Calculated properties

SCAN run on Sc2Zr2Se3S3 (space group Pm) (remark: doubtful: it includes the strain energy of another functional's geometry) finished: E_mix (ref. ScZrSe3 and ScZrS3, both P-6c2) = 4.041 meV/atom